Calculated properties

With GGA-PBEsol, we obtain for a random distribution of Ti on the W sublattice of cubic tungsten (No. 229) (6.0 defects per 100 lattice sites) a shortest distance from Ti to the nearest Ti of 2.73 Å, a shortest distance from Ti to the nearest W of 2.71 Å and a shortest distance from W to the nearest W of 2.69 Å.